Calculated properties

- ordered Cd0.5Zn0.5S0.75Se0.25 (R3m): GGA-PBEsol hole conductivity effective mass (directional harmonic mean) 0.287 m0
- CaPt2ZnSi (P4/nmm): r²SCAN+D3(BJ) atomic volume 17.5 Å³ per atom